r²SCAN+D3(BJ)+SOC predicts that a Ga_Al center in Sc6Al2CO [Fm-3m, #225] (1 in 8) has a substitution energy E_sub of -0.5 eV. r²SCAN+rVV10 gives a B_S center in sulphotsumoite (Bi3Te2S) (1 in 6) (remark: doubtful) a substitution energy E_sub of 4.5 eV. r²SCAN+SOC predicts that Nb substituting for Ta in Ta3W5 [Im-3m] (1 in 12) (remark: doubtful: it includes the strain energy of another functional's geometry) has a substitution energy E_sub of 0.2 eV. DFT-LDA gives Al substituting for N in AgBC4N4 [P-43m] (1 in 16) (remark: doubtful: it includes the strain energy of another functional's geometry) a substitution energy E_sub of 4.6 eV.